Simulation summary

Q: What does r2SCAN+rVV10 shifted to the HSE06 gap give for HgBr2·H2O (Cmc21)?
A: The n (E ∥ a, λ = 589 nm) is 2.17, the refractive index along the b axis at 589 nm is 1.66 and the index of refraction for c-polarized light (589 nm) is 1.67.

Q: What does r2SCAN shifted to the HSE06 gap give for Be₂Li₂S₃ (#15)?
A: The index of refraction for c-polarized light (589 nm) is 2.19, the refractive index along the b axis at 589 nm is 2.19 and the RI (589 nm, ⊥ bc plane) is 2.21.

Q: What does r2SCAN shifted to the HSE06 gap give for BeLi₂SiSe₄ (#82)?
A: The RI at 589 nm (polarization ⊥ c) is 2.36 and the index of refraction for c-polarized light (589 nm) is 2.38.

Task: estimate the r2SCAN shifted to the HSE06 gap result for Ca3OsO6 (P21/c).
Answer: refractive index at 589 nm for light polarized at 52° to a 0.35, refractive index along the b axis at 589 nm 1.45 and refractive index (589 nm, 17° from c) 2.99

Q: What does r2SCAN+rVV10 shifted to the HSE06 gap give for C₉H₇AgN₂ (#4)?
A: The refractive index along the b axis at 589 nm is 1.72, the index of refraction for c-polarized light (589 nm) is 1.95 and the RI (589 nm, ⊥ bc plane) is 2.20.

Q: What does r2SCAN+rVV10 shifted to the HSE06 gap give for VRa₂S₄ (#11)?
A: The n (λ = 589 nm, E nearly ⊥ bc) is 2.27, the refractive index (589 nm, 8° from c) is 2.33 and the refractive index for 589 nm light polarised at an angle of 9° to the b-axis is 2.42.

Q: What does r2SCAN+rVV10 shifted to the HSE06 gap give for Rb3TaPo2S2 (Fmm2)?
A: The n (E ∥ a, λ = 589 nm) is 2.25, the refractive index along the b axis at 589 nm is 2.76 and the index of refraction for c-polarized light (589 nm) is 2.39.

Task: estimate the r2SCAN shifted to the HSE06 gap result for ordered Sn₀.₅Ge₀.₅F₃ (#15).
Answer: refractive index along the b axis at 589 nm 1.64, refractive index (589 nm, 30° from c) 1.65 and refractive index at 589 nm for light polarized at 17° to a 1.66